Simulation summary

Q: What does r2SCAN+rVV10 give for a slab model of the orthorhombic Pca21 ZrO2 (010) surface (free-standing, 8 cation layers) (polar axis: c, adsorbates: none) (remark: not checked against measurements; the k-mesh can miss a band edge)?
A: The ionisation energy (mean of both faces) is 7.38 eV, the electron affinity referenced to the mean vacuum level of the two surfaces is 3.26 eV and the theoretical electronic band gap (counting any surface states) is 4.12 eV.

Task: estimate the r2SCAN+rVV10 result for an isolated slab with 2 metal-atom layers built from bulk P21/c Hf0.5Zr0.5O2 in the (-111) orientation (Hf/Zr/Hf/Zr plane sequence, bare faces) (remark: not checked against measurements; the k-mesh can miss a band edge).
Answer: ionization potential (IP) at the face with the higher vacuum level 6.80 eV, ionisation energy on the lower-vacuum-level side 6.75 eV, χ (face with higher E_vac) 2.56 eV, electron affinity relative to the lower of the film's two vacuum levels 2.50 eV and theoretical electronic band gap (counting any surface states) 4.25 eV

Q: What does r2SCAN+rVV10 give for a substrate-free TiO2 film (tetragonal rutile, P42/mnm) with (101) orientation and 6 layers of cations (2×1 slab model with a 50 Å² cross section, 5 HF added to each of its two faces) (remark: the same calculation in HSE06 missed its lab check; some molecules are loosely bound and turn easily; sensitive to the arrangement of H; the k-mesh can miss a band edge)?
A: The depth of the bulk valence band maximum below the average of the two surface vacuum levels is 7.61 eV.

Task: estimate the r2SCAN+rVV10 result for a slab model of the orthorhombic Pca21 HfO2 (011) surface (free-standing, 16 cation layers) (bulk P ∥ c, clean slab, +/− faces set by P as cut) (remark: not checked against measurements; the film left that phase as it relaxed, and what it became depends on the search; the phase may yet survive in DFT; a lower form may have been missed; the k-mesh can miss a band edge).
Answer: ionization potential of the positively poled surface 6.14 eV, ionisation potential at the negatively polarised face 6.14 eV, P+ surface electron affinity 1.74 eV, depth of the conduction band minimum below the vacuum level of the negative polar face 1.74 eV and theoretical electronic band gap (counting any surface states) 4.40 eV

Task: estimate the HSE06 on r2SCAN+rVV10 geometries result for a free-standing (100) film of 2 cation layers cut from body-centred tetragonal (P42/mnm) GaN (indexed on a 5.5 × 5.5 × 3.2 Å cell, bare) (remark: this method missed its lab check; the k-mesh can miss a band edge).
Answer: depth of the bulk valence band maximum below the average of the two surface vacuum levels 6.09 eV

Q: What does one-shot HSE06 on r2SCAN+rVV10 orbitals and geometries give for a free-standing (0001) film of 10 cation layers cut from layered hexagonal (P63/mmc) ZnO (indices based on a 3.4 × 3.4 × 4.4 Å unit cell, bare surfaces) (remark: not checked against measurements; the k-mesh can miss a band edge)?
A: The ionisation energy (mean of both faces) is 6.79 eV, the electron affinity referenced to the mean vacuum level of the two surfaces is 3.88 eV and the theoretical electronic band gap (counting any surface states) is 2.91 eV.